Br1 Cs2 I1 [Pmmm, no. 47], superlattice, 3/3 stacking by DFT (PBEsol) → average distance from Br to its 8 nearest neighbors 3.749 Å